DFT results

- Ag_Pt in free-standing monolayer 1T-PtS2: rev-vdW-DF2 most stable charge state for E_F at midgap 0.00 e
- N on S's site beside N on S's site in the same plane in free-standing monolayer 2H-MoS2: r²SCAN+rVV10 most stable charge state for E_F at midgap 0.00 e
- Na_ad on free-standing ML 2H-MoSe2: HSE06 most stable charge state for E_F at midgap 1 e, largest stable q (signed) 1 e, most negative thermodynamically stable charge 0.00 e
- free-standing single layer of 1T-HfS2 with one adsorbed platinum atom: rev-vdW-DF2 most stable charge state for E_F at midgap 0.00 e
- In_Se defect in a free-standing InSe monolayer: dielectric-dependent range-separated hybrid r²SCAN (remark: a further charge may be stable; a charge is only barely stable) most stable charge state for E_F at midgap 0.00 e, largest stable q (signed) 2 e, most negative thermodynamically stable charge -1 e
- an adatom of Al on free-standing monolayer 2H-WS2: HSE06 most stable charge state for E_F at midgap 1 e, largest stable q (signed) 1 e, most negative thermodynamically stable charge 0.00 e
- in-layer Ga interstitial in free-standing GaSe monolayer: rev-vdW-DF2 most stable charge state for E_F at midgap 1 e
- (CH)_Te in free-standing monolayer 2H-MoTe2: HSE06 most stable charge state for E_F at midgap -1 e, largest stable q (signed) 0.00 e, most negative thermodynamically stable charge -1 e